First-principles data

Calculations on Pu2H4Se (R-3m) with r2SCAN yield an electron effective mass of 4.30 electron masses.
With r2SCAN, we obtain for V3Ni4Pt (#139) a volume of 12.0 Å³ per atom.
With r2SCAN, we obtain for DySnGe (#63) a unscreened plasma energy of free electrons of 5.31 eV, a least unscreened plasma energy over polarisations of 3.38 eV, a lowest plasmon of 14.91 eV, a plasmonic quality −ε1/ε2 at 633 nm of 0.11, a sunlight absorbed by an opaque piece of 40 % and a daylight through a 10 nm film of 28 %.
With r2SCAN, we obtain for scheelite-type potassium perrhenate an electrons per atom (filled shells, K 3p) of 6.0, a band centre from the valence band top (filled shells, K 3p) of -10.11 eV, an electrons per atom (filled shells, Re 5d) of 3.9, a band centre from the valence band top (filled shells, Re 5d) of -3.87 eV, an electrons per atom (filled shells, O 2p) of 4.7 and a band centre from the valence band top (filled shells, O 2p) of -1.68 eV.